Calculated properties

formula & system & functional & remark & initial-state O 1s binding-energy shift (relative to its element's mean in the defect-free film) [eV] & initial-state O 1s binding-energy shift (relative to the same atom without the defect) [eV] \\
\hline
amorphous phase of InGaZnO$_4$ (270 K/ps quench) & O atom (bonded to 1 Ga and 2 Zn; 2.73 Å from the defect) at interstitial H (charge +1; as a hydroxyl; nearest metals Ga at 2.5 Å, Zn at 2.5 Å, Ga at 2.7 Å, Ga at 3.4 Å and In at 3.4 Å) & r2SCAN meta-GGA & not checked against measurements; a learned potential made the glass; without the cell's charged background, about 0.2 eV higher per unit of positive charge; with the core hole its sign may differ & 0.11 & 0.24 \\